DFT results

At the r²SCAN+rVV10 level, the hafnium zirconium tin sulfide HfZrSn2S8 (#10) (1/1 superlattice) shows a harmonic average of the effective mass of holes over crystal directions of 0.700 mₑ and a 50th-percentile optical transition energy of 5.203 eV.
According to GGA-PBEsol, Sn4Pb2S4TeSe (#8) (2/2 superlattice) has a harmonic average of the effective mass of holes over crystal directions of 0.303 mₑ.
At the GGA-PBEsol level, Zn4TeSSe2 (I-4) (1 + 1 superlattice) shows a harmonic average of the effective mass of holes over crystal directions of 0.249 mₑ.
At the GGA-PBEsol level, the calcium zinc bismuth hydride CaZnBiH (#156) shows a harmonic average of the effective mass of holes over crystal directions of 0.095 mₑ.
At the MGGAC level, B4SbAsP2 (#6) (1/1 superlattice) shows a harmonic average of the effective mass of holes over crystal directions of 0.330 mₑ.
According to r²SCAN, SnPbBiSbO4Cl2 (Amm2) (1 + 1 superlattice) (remark: doubtful) has a harmonic average of the effective mass of holes over crystal directions of 2.628 mₑ.
According to TASK, Pb2Cs2AsP (#160) (1/1 superlattice) has a harmonic average of the effective mass of holes over crystal directions of 0.683 mₑ.
According to GGA-PBEsol, the zinc gallium selenide ZnGa2Se4 (#111) has a harmonic average of the effective mass of holes over crystal directions of 0.573 mₑ.
According to r²SCAN, the strontium tin nitride SrSnN2 (#122) has a harmonic average of the effective mass of holes over crystal directions of 0.739 mₑ.
According to GGA-PBEsol, MgYCuAs2 (P3m1) (remark: doubtful: the gap is so narrow that the bands may be inverted) has a harmonic average of the effective mass of holes over crystal directions of 0.200 mₑ.
According to r²SCAN, ZnSiSb2 (I-42d) has a harmonic average of the effective mass of holes over crystal directions of 0.121 mₑ.
At the r²SCAN level, CuAgP2N4 (I-4) (1 + 1 superlattice) (remark: doubtful) shows a harmonic average of the effective mass of holes over crystal directions of 3.905 mₑ.